{"compound": "Rh adatom on Os(0001)", "method": "GGA-PBEsol", "remark": "the same calculation in r2SCAN+rVV10 missed its lab check on metal adatoms", "ΔE_ads from the free atom (negative = exothermic) [eV]": -6.136}
{"compound": "amorphous Si₃N₄ with NH₂ and NH surface densities of 4.3 and 4.3 nm⁻²", "system": "etch step (*N)3Si(NH2) + HF(g) + H2O(g) → (*N)2SiF(NH2) + *NH + H2O(g) (HF breaking the Si-N back bond, with H2O as the proton's relay), Si site with initial Si-N bond lengths of 1.72, 1.75, 1.77 and 1.77 Å, cleavage of the 1.77 Å bond, 1.16 nm² surface cell", "method": "transition-state theory on HSE06-D3(BJ)//r2SCAN+rVV10", "remark": "r2SCAN+rVV10 missed its lab check on barriers; a higher saddle may lie on the way; a lower path may exist; a proton is already shared or passed in the adsorbed state; its edge-sharing tetrahedra may be unusually reactive; one patch of a glass that a learned potential made; one site of one small amorphous model; the surface is metastable, as it has a lower form", "base-10 logarithm of the first-order rate constant in s⁻¹ for reaction of the adsorbed reactant at 25 °C": -21.9, "base-10 logarithm of the first-order rate constant in s⁻¹ for reaction of the adsorbed reactant at 250 °C": -6.8, "base-10 logarithm of the first-order rate constant in s⁻¹ for reaction of the adsorbed reactant at 600 °C": 1.2}